Computed values

r2SCAN predicts that LaSBr (P2_1/c, no. 14) has a density of 4.62 g/cm³, an energy above competing phases of -15 meV/atom and a cohesive energy of 5.18 eV/atom. As measured, LaSBr (CeSI type, orthorhombic, Pbca) has a density of 4.72 g/cm³ (X-ray density).